Within HSE06, Hᵢ in GeSi₇ (P4̄3m) (remark: further charges may be stable) is found to have a transition level above valence band (+1/-1) of 0.68 eV and a transition level below conduction band (+1/-1) of 0.29 eV.

Interstitial H in K4(H2P2O7)2·H2O (C2/c) was studied in r²SCAN with HSE06 band edges, where its transition level above valence band (+1/-1) equals 4.15 eV and its transition level below conduction band (+1/-1) equals 2.97 eV.

Interstitial Cd in Cd3BeTe4 (P-43m) was studied in r²SCAN+rVV10 with HSE06 band edges, where its transition level above valence band (+2/+1) equals 0.97 eV, its transition level below conduction band (+2/+1) equals 1.12 eV, its transition level above valence band (+1/0) equals 1.03 eV and its transition level below conduction band (+1/0) equals 1.06 eV.

Within r²SCAN with HSE06 band edges, Ga vacancy in GaGeO3 (P-31m) is found to have a transition level above valence band (-2/-3) of 2.51 eV and a transition level below conduction band (-2/-3) of 1.42 eV.

Oᵢ in TiSnO₄ (Cm) was studied in HSE06 (remark: further charges may be stable), where its transition level above valence band (0/-2) equals 2.49 eV and its transition level below conduction band (0/-2) equals 1.18 eV.

C on Al's site next to interstitial O in α-Al2O3 (R-3c) was studied in r²SCAN (remark: some electrons of C_Al–O_i(-5) may be the host's own; C_Al–O_i(-5) may not be converged; C_Al–O_i(-7) is lower with its parts further apart; the host may rearrange around C_Al–O_i(-7); some electrons of C_Al–O_i(-7) may be the host's own; C_Al–O_i(-7) may not be converged), where its transition level above valence band (-5/-7) equals 6.82 eV.

Within HSE06, Cl on O's site in Bi4V2O11 (P-1) (site 2i at 0.02 0.76 0.49) (remark: further charges may be stable) is found to have a transition level above valence band (+1/0) of 2.47 eV and a transition level below conduction band (+1/0) of 0.83 eV.

Al on Zn's site in ZnMoTeO6 (P21212) was studied in DD-RSH-CAM (remark: further charges may be stable), where its transition level above valence band (+1/0) equals 4.00 eV and its transition level below conduction band (+1/0) equals 1.02 eV.

Within r²SCAN with HSE06 band edges, Caᵢ in CaB₂C₂ (I4/mcm) (remark: further charges may be stable) is found to have a transition level above valence band (+2/+1) of 0.90 eV, a transition level below conduction band (+2/+1) of 0.10 eV, a transition level above valence band (+1/0) of 0.97 eV and a transition level below conduction band (+1/0) of 0.03 eV.

Pr substituting for Cu in CuTiPSe5 (#2) (2i site at (0.04, 0.35, 0.37)) was studied in r²SCAN+rVV10 with HSE06 band edges (remark: further charges may be stable; 4f levels left out), where its transition level above valence band (+2/+1) equals 0.18 eV and its transition level below conduction band (+2/+1) equals 0.76 eV.

Within HSE06, C_P in Ca₄AsPO (I4mm) is found to have a transition level above valence band (+1/0) of 0.39 eV, a transition level below conduction band (+1/0) of 1.64 eV, a transition level above valence band (0/-1) of 0.98 eV and a transition level below conduction band (0/-1) of 1.05 eV.

V_O in alpha-Mg₂V₂O₇ (site 4e at 0.25 0.14 0.68) was studied in DD-RSH-CAM (remark: further charges may be stable), where its transition level above valence band (+2/+1) equals 2.77 eV, its transition level below conduction band (+2/+1) equals 3.90 eV, its transition level above valence band (+1/0) equals 5.35 eV and its transition level below conduction band (+1/0) equals 1.32 eV.